Computed values

Q: What does RPBE + dilute-defect thermodynamics give for one added atom of aluminum in NiAl [Pm-3m] (having replaced one Ni by kick-out, that Ni pushed off its site) (remark: not checked against measurements; a host atom left its site as it relaxed; may not be converged with the cell's size; may depend on the cell's size)?
A: The low-temperature effective formation energy at exact stoichiometry is 5.24 eV.